First-principles data

K2 O5 Zr2 in C2/m by DFT-r2SCAN (remark: doubtful) => harmonic mean of the directional hole effective masses 2.634 mₑ
Al1 Mo5 W4 in P4/mmm by DFT-PBEsol => electronic density of states near the Fermi level (within about 0.2 eV) 0.685 states/eV per atom